DFT results

Ti2CN in I41/amd, diffusion of the Al_Ti-V_Ti complex, an ordered alloy
functional: r2SCAN
remark: not checked against measurements; activation energies built on it missed their lab check
migration barrier (in all three dimensions): 4.23 eV
top of the highest hop in which the guest moves (above the lowest guest-vacancy pair): 2.52 eV

titanium monocarbide in Fm-3m, vacancy-mediated migration of Pt, on C's site, paired with a vacancy of C
functional: optB86b-vdW on r2SCAN geometries
remark: not checked against measurements; activation energies built on it missed their lab check
migration barrier (in all three dimensions): 2.76 eV
top of the highest hop in which the guest moves (above the lowest guest-vacancy pair): 0.85 eV

diffusion of the Si self-interstitial along the Σ5 (310)[001] symmetric tilt grain boundary in fluorite NiSi2
functional: r2SCAN
remark: not checked against measurements; the defect's lowest form includes an antisite, and might come apart; a path might leave an antisite behind
migration barrier (along [1-30]): 1.58 eV
migration barrier in the easiest direction minus the bulk's: 0.05 eV
migration barrier in the easiest direction minus the bulk's, plus the segregation energy: -3.34 eV

α-cobalt, interstitial C diffusion, path: the lowest for long-range travel within one plane
functional: PBEsol
migration barrier: 1.45 eV